Simulation summary

Crystal & Symmetry & Method & Result & experiment \\
\hline
Ga2Si2O7 & C2/c & DFT (r2SCAN) & density ρ 4.21 g cm⁻³; energy above the lowest-energy combination of other phases 27 meV per atom; cohesive energy Ec 5.74 eV/atom & - \\
Co2MnGe & Fm-3m & DFT (r2SCAN) & density ρ 8.87 g cm⁻³; energy above the lowest-energy combination of other phases -44 meV per atom; cohesive energy Ec 4.40 eV/atom; DOS at the Fermi level 0.31 per eV per atom & - \\
Sb2TeI & R-3m & r²SCAN+rVV10 & density ρ 5.76 g cm⁻³; energy above the lowest-energy combination of other phases 25 meV per atom; cohesive energy Ec 2.56 eV/atom & - \\
cubic antiperovskite BiSr3N & - & DFT (r2SCAN) & density ρ 5.66 g cm⁻³; energy above the lowest-energy combination of other phases -167 meV per atom; cohesive energy Ec 3.56 eV/atom & - \\
thorium osmium carbide Th3OsC3 & Cmcm & DFT (r2SCAN) & density ρ 12.00 g cm⁻³; energy above the lowest-energy combination of other phases 9 meV per atom; cohesive energy Ec 7.35 eV/atom; DOS at the Fermi level 0.57 per eV per atom & - \\
CdCu2GeTe2Se2 & C2 & DFT (r2SCAN) & density ρ 5.85 g cm⁻³; energy above the lowest-energy combination of other phases 21 meV per atom; cohesive energy Ec 3.10 eV/atom & - \\
Ti6PdHg & Pm-3 & DFT (r2SCAN) & density ρ 7.39 g cm⁻³; energy above the lowest-energy combination of other phases 10 meV per atom; cohesive energy Ec 4.31 eV/atom; DOS at the Fermi level 1.04 per eV per atom & - \\
ZnMgSi2P4 & I-4 & LAK & density ρ 2.76 g cm⁻³; energy above the lowest-energy combination of other phases 11 meV per atom & - \\
vanadium tungsten oxide VWO4 & Pbcn & r²SCAN+U & density ρ 7.79 g cm⁻³; energy above the lowest-energy combination of other phases 51 meV per atom; DOS at the Fermi level 0.06 per eV per atom & - \\
ZnC5PO3NH6Cl2 & P21/c & r²SCAN+D4 & density ρ 2.02 g cm⁻³; energy above the lowest-energy combination of other phases 154 meV per atom & - \\
barium zinc selenide Ba2ZnSe3 & Pnma & r²SCAN+rVV10 & density ρ 5.42 g cm⁻³; energy above the lowest-energy combination of other phases -17 meV per atom; cohesive energy Ec 4.26 eV/atom & - \\
GaTi2N MAX phase & - & DFT-PBEsol & density ρ 5.88 g cm⁻³; energy above the lowest-energy combination of other phases -55 meV per atom; DOS at the Fermi level 0.41 per eV per atom & density 5.73 g/cm³ (hexagonal, calculated from lattice parameters) \\
sodium rhenium nitride Na4ReN3 & Cc & DFT (r2SCAN) & density ρ 4.07 g cm⁻³; energy above the lowest-energy combination of other phases -16 meV per atom; cohesive energy Ec 3.70 eV/atom & - \\
intermetallic Th2OsSn & P4/mmm & r²SCAN+rVV10 & density ρ 12.85 g cm⁻³; cohesive energy Ec 6.61 eV/atom; DOS at the Fermi level 0.596 per eV per atom & - \\
wurtzite InP & P63mc & r²SCAN+rVV10 & density ρ 4.75 g cm⁻³; energy above the lowest-energy combination of other phases -247 meV per atom; cohesive energy Ec 3.44 eV/atom & InP (F-43m): density 4.79 g/cm³ (theoretical density); InP (zincblende, F-43m): cohesive energy 3.36 eV per atom \\
intermetallic Fe3Ni2 & P4/mmm & DFT (r2SCAN) & density ρ 8.38 g cm⁻³; energy above the lowest-energy combination of other phases 19 meV per atom; cohesive energy Ec 4.72 eV/atom; DOS at the Fermi level 0.67 per eV per atom & - \\